compound & space group & case & method & result \\
\hline
CaIr$_{2}$B$_{2}$ & - & (010)-oriented film, about 9 Å thick, with Mg for the outermost Ca & HSE12s & density of states N(E) averaged over approximately E$_{F}$ ± 0.2 eV 0.246 states/eV per atom \\
hexagonal NbNi$_{2}$Al & P6$_{3}$/mmc & - & PBEsol & density of states N(E) averaged over approximately E$_{F}$ ± 0.2 eV 0.595 states/eV per atom; VRH shear modulus G 91.38 GPa; isotropic Young's modulus in the Voigt–Reuss–Hill (VRH) scheme 237.4 GPa; elastic tensor component C$_{11}$ 327.0 GPa; elastic tensor component C$_{12}$ 134.5 GPa; elastic tensor component C$_{13}$ 119.2 GPa \\